Simulation summary

Ir₄Ni₅ (No. 139) by r2SCAN meta-GGA => magnetic moment 0.56 μ_B/atom
Ga₂Pt₄La₃ (No. 12) by r2SCAN meta-GGA => zz component of the Ga electric-field-gradient tensor in its principal axis system 7.31 ×10²¹ V/m², η_Q(Ga) 0.29, Ga quadrupolar coupling magnitude 30.2 MHz, frequency of the uppermost Ga NQR line 15.3 MHz
IrIn2 (Fddd) by r2SCAN meta-GGA => DOS at the Fermi level 0.49 per eV per atom
BiGa₂Sr (No. 11) by r2SCAN+rVV10 => absorptive part of the interband relative permittivity at 0.5 eV 73, absorptive part of the interband relative permittivity at 0.75 eV 45, absorptive part of the interband relative permittivity at 1 eV 25, absorptive part of the interband relative permittivity at 1.25 eV 19, absorptive part of the interband relative permittivity at 1.5 eV 18, absorptive part of the interband relative permittivity at 2 eV 21
AmFrTe₂ (No. 166) by r2SCAN+rVV10 => Am-6d N(E_F) per eV per Am atom 0.10, Am-5f N(E_F) per eV per Am atom 1.94, Te-5s N(E_F) per eV per Te atom 0.005, Te-5p N(E_F) per eV per Te atom 0.46
CsCuTcBr6 (P312) by r2SCAN+rVV10 => theoretical band gap 0.43 eV
PtZrSi₃ (No. 10) by r2SCAN meta-GGA => modulus of rigidity 74.0 GPa, modulus of elasticity in tension 192 GPa, Poisson's ratio σ 0.29, mass per unit volume 7.39 g cm⁻³, bulk modulus under hydrostatic loading 153 GPa, universal anisotropy factor A_U 0.29
Cs2Co2PdSe4 (Fmmm) by r2SCAN+rVV10 => Co quadrupolar coupling magnitude 111 MHz, frequency of the uppermost Co NQR line 23.0 MHz, zz component of the Se electric-field-gradient tensor in its principal axis system 8.72 ×10²¹ V/m², η_Q(Se) 0.72
ZnRh₂La₂ (No. 71) by r2SCAN meta-GGA => CIELAB lightness L* 74, redness (a*) -1, b* (CIELAB color) 0.00, chroma C* 1
CdSrRb₂I₆ (No. 148) by r2SCAN+rVV10 => Sr quadrupolar coupling magnitude 12.2 MHz, frequency of the uppermost Sr NQR line 2.04 MHz, zz component of the Cd electric-field-gradient tensor in its principal axis system 0.70 ×10²¹ V/m², η_Q(Cd) 0.00, zz component of the I electric-field-gradient tensor in its principal axis system 24.6 ×10²¹ V/m², η_Q(I) 0.02
LaSr₃ (No. 187) by r2SCAN meta-GGA => heat of formation 0.05 eV atom⁻¹
Ca₄BiO₁₃P₃ (No. 11) by r2SCAN meta-GGA => average atomic basin volume of calcium from Bader analysis 11.9 Å3, average atomic basin volume of bismuth from Bader analysis 18.1 Å3, average atomic basin volume of phosphorus from Bader analysis 2.8 Å3, average atomic basin volume of oxygen from Bader analysis 14.9 Å3
Al₂Ni₉Si (No. 123) by r2SCAN meta-GGA => minimum Ni–Ni interatomic distance 2.44 Å, d_NN(Ni–Si) 2.44 Å, d_NN(Ni–Al) 2.48 Å
Ga₂Rh₃Mo (No. 123) by r2SCAN meta-GGA => ρ × λ (worst axis) 15.3 ×10⁻¹⁶ Ω m²
Os₂La₅O₁₂ (No. 12) by r2SCAN shifted to the HSE06 gap => n (E ∥ b, λ = 589 nm) 1.26, index of refraction along c at a wavelength of 589 nm 2.10, index of refraction for 589 nm light polarized perpendicular to the bc-plane 2.39
Rh₂Sr₃O₆ (No. 167) by r2SCAN meta-GGA => electron band mass 2.40 mₑ